Task: estimate the r²SCAN result for tetragonal CrRu2Zn (space group P4/mmm).
Answer: volume-normalized absorption cross section of a small nanosphere in water (400–700 nm) 8.3 μm²/μm³ and volume-normalized absorption cross section of a small nanosphere in water (700–1350 nm) 2.9 μm²/μm³

Task: estimate the r²SCAN result for tetragonal Ca2Ga7Ni (space group P-4m2).
Answer: volume-normalized absorption cross section of a small nanosphere in water (400–700 nm) 11 μm²/μm³ and volume-normalized absorption cross section of a small nanosphere in water (700–1350 nm) 5.6 μm²/μm³